Computed values

Crystal  Case  Functional  γ_(111) (most stable termination, O-rich limit) [J m⁻²]
pyrochlore Dy<sub>2</sub>Sn<sub>2</sub>O<sub>7</sub>  face: (1 1 1), rich: O  r2SCAN meta-GGA  1.21